At the transition-state theory on r2SCAN+rVV10 level, the F monomer on monolayer WS2 (remark: this method missed its lab check on barriers) shows a Γ_hop per path in the easiest direction at 25 °C of 38000 s⁻¹, a Γ_hop per path in the easiest direction at 100 °C of 1.6e+06 s⁻¹, a Γ_hop per path in the easiest direction at 250 °C of 1.2e+08 s⁻¹ and a Γ_hop per path in the easiest direction at 400 °C of 1.3e+09 s⁻¹.
According to DFT-r2SCAN, low-density amorphous InGaZnO4 (mass density 5.24 g/cm³) containing an O_i defect (mean over sites) (remark: a learned potential made the glass; not checked against measurements; it may sooner change its charge at some sites; a lower hop is often missed; the sites that gave a value needn't be typical) has a lowest single-hop barrier (charge -2, the spare oxide ion moves on) of 0.85 eV.
At the r2SCAN+rVV10 level, Re substituting for Pb in B1 PbS (remark: the spin is unsure) shows an unpaired electron number in the q = +2 state of 3 and a m_loc(Re), q = +2, PAW-sphere projection of 2.25 μB.
According to rev-vdW-DF2, adsorbed AlH3I on the Al/Cu-terminated (001) facet of the η2 phase of CuAl (lattice parameters a > c > b) has a shortest interfacial Al–Cu bond, adsorbate Al to surface Cu of 2.61 Å, a nearest-neighbour distance from adsorbate Al to surface Al of 2.70 Å, a shortest interfacial H–Al bond, adsorbate H to surface Al of 1.69 Å, a maximum Al–H bond distance in the adsorbate of 1.83 Å and an Al-I bond length of the adsorbed species of 2.53 Å.
According to r2SCAN+rVV10, a free-standing (100) film of 6 cation layers cut from antipolar orthorhombic (Pbca) Hf0.5Zr0.5O2 (indexed on a 10.0 × 5.2 × 5.1 Å cell, Hf and Zr in alternate planes, with 1 NH3 taken up on each face per 27 Å² cell) (remark: not checked against measurements; sensitive to the arrangement of H; the k-mesh can miss a band edge) has an electron affinity (EA) based on the bulk conduction band edge, averaged over the top and bottom surfaces of 1.30 eV.
At the TASK on r2SCAN geometries level, Zn2SnO4 (P4122) containing 7.7×10²⁰ cm⁻³ substitutional Hf on Zn sites (3.12% site fraction) (periodic array of neutral dopants, site beside 6 O, at the undoped r2SCAN lattice, no spin-orbit coupling) (remark: not checked against measurements) shows a scattering potential of the dopant for conduction electrons (product of cell volume and r.m.s. matrix element, wave vector change 0.63 Å⁻¹, 1.11 eV from the band edge) of 72 eV Å³.
At the rev-vdW-DF2 level, the band of the rock of CH3 bonded to N (mixed with the antisymmetric deformation of CH3 bonded to N; the highest in wavenumber of 3 such; one mode per cell) at the reacting site after the step SiMe3(NMe2) → SiMe3* + NMe2* on clean β-Ga2O3(010) slab (1.4 nm² cell) (remark: not checked against measurements; the product may have lower forms) shows an IR intensity per cell with the field normal to the surface of 0.6 km/mol.
At the DFT-r2SCAN level, crystalline germanium (Fd-3m) with 6.8×10²⁰ cm⁻³ of cadmium impurities occupying 1.56% of the lattice sites (periodic array of neutral dopants, at the undoped r2SCAN lattice, no spin-orbit coupling, conduction band edge taken at L) (remark: the same calculation in HSE06 missed its lab check) shows an optical bandgap increase of the undoped host with as many holes in a homogeneous neutralizing background of 0.915 eV, a hole optical effective mass (undoped host, same hole concentration, jellium background) of 0.319 mₑ and a ħω_p (unscreened, undoped host with jellium background, equal hole density) of 2.43 eV.
At the rev-vdW-DF2 level, an ordered monolayer of the carboxylic acid C11H5F17O2 (R-COOH → RCOO* + ½ H2, R = 1H,1H,2H,2H-perfluorodecyl) on clean gold (111) surface (2.29 molecules per nm², 1 per cell) (remark: not checked against measurements; without the herringbone reconstruction) shows a per-molecule reaction energy ΔEr (from the uncoated surface and gaseous reactant, ΔEr < 0 favorable) of -0.34 eV, an energy change per unit area on reaction of the gas with the uncoated surface (negative if energy is released) of -0.8 eV/nm² and a φ (uncoated substrate) of 5.48 eV.
According to r2SCAN+rVV10 on rev-vdW-DF2 geometries, an ordered monolayer of the phosphonic acid C8H19O3P (R-PO(OH)2 → RPO3* + H2, R = octyl) on bare Ag(111) (4.63 molecules per nm², 1 per cell) (remark: this kind of calculation missed its lab check; such changes were mostly too negative) has a coating-induced work function change of 0.70 eV.
At the DFT-r2SCAN level, Nb substituting for Al in zinc-blende AlP shows a shortest Nb–P bond length, q = +2 of 2.41 Å, a distance of the Nb atom from the lattice site, charge +2 of 0.08 Å, a shortest Nb–P bond length, q = +1 of 2.44 Å, a distance of the Nb atom from the lattice site, charge +1 of 0.07 Å, a shortest Nb–P bond length, q = 0 of 2.46 Å and a distance of the Nb atom from the lattice site, charge 0 of 0.04 Å.
According to r2SCAN on HSE06 geometries, N on O's site next to P on Si's site in ZrSiO4 (I41/amd) (charge -1, spin 1/2, about C1 symmetry, nucleus: Zr with 8 O at 2.20 to 2.32 Å, with the most spin) (remark: hardly checked against measurements for such a metal; this charge is never the stable one; much of the isotropic part may be the PAW potential's error; the isotropic part is numerically unsure by about 3 MHz; the orbital term is left out, and may be large; the isotropic part lacks core polarization; in a test radical the isotropic part was over 25% off the all-electron value) has an isotropic component of the ⁹¹Zr hyperfine tensor of 157 MHz.